{"formula": "Na2CdGeS4", "sg": "I-42m, no. 121", "xc": "PBEsol", "remark": "without LO-TO splitting", "highest Γ-point phonon frequency [cm-1]": 389}